First-principles data

We ran DFT-r2SCAN on C on O's site next to Sr on Hf's site in monoclinic HfO2 in P21/c (charge -1, at a 3-fold site of O, C1 symmetry, local vibrational mode: the only one, mainly a stretch of O-C) and found that its share of the mode's kinetic energy (on the defect's C) is 0.72 and its share of the mode's kinetic energy (on an O 1.48 Å from the defect's C) is 0.22.
When Bᵢ diffusion in CTa in Fm-3m (B in 2-fold C coordination at the rate-determining saddle point for three-dimensional diffusion) is calculated with DFT-r2SCAN, the shortest B-C distance is 1.49 Å, the distance of B from the nearest ideal C site is 1.58 Å and the length of B's hop is 1.87 Å.
We ran ωB97X-D3(BJ) on the first-order saddle point on the gas-phase ligand-exchange pathway from ZnCl₂ + SiH₂Cl₂ to ZnHCl + SiHCl₃ (S = 0 pathway) and found that its magnitude of the imaginary frequency is 59 cm-1, its Zn-Cl distance (additional bond between the two reactants) is 2.55 Å, its Zn-Cl Mayer bond order (additional bond between the two reactants) is 0.31, its Zn-Si distance (additional bond between the two reactants) is 2.60 Å, its Zn-Si Mayer bond order (additional bond between the two reactants) is 0.23 and its total Hirshfeld charge on the first reactant's atoms is 0.08 e.
When the gas-phase dissociative ionization e⁻ + Re(O)Me → ReO + CH3⁺ + 2 e⁻ is calculated with CCSD(T)//ωB97X-D3(BJ) (remark: not checked against measurements; some of this molecule's thresholds have a large triples correction; a ground state's spin is unsure; lacks the spin-orbit correction), the thermochemical threshold energy at 0 K is 12.87 eV.